[hybrid DFT (HSE06)] SrSi4O9 (Pbcm, no. 57): calculated band gap = 6.49 eV
[DFT (r2SCAN)] Sr2OsO6 (P42/mnm): calculated band gap = 1.27 eV